DFT results

[DFT-PBE] rhombohedral KZrS2 (space group R-3m, rhombohedral): net magnetic moment μ = 0.0 μB per atom